Computed values

## Cd2BeS2Se [P3m1]
DFT (PBE) results
computed E_g (direct): 1.003 eV

## BN, sheet, +0.75% biaxial strain in its plane
GFN1-xTB (tight binding) results
lowest optical phonon frequency at Γ (imaginary shown as negative): 701.8 cm^-1

## monoclinic Cd5S2Se3 [C2/m, no. 12]
r2SCAN meta-GGA results
d_min(S–first shell): 2.721 angstrom
distance from S to its farthest first-shell neighbor: 2.808 angstrom

## tetragonal PbCuTe2 (lead copper telluride) [P4/mmm, no. 123]
DFT (PBEsol) results
cell volume per atom: 26.8 Å³ per atom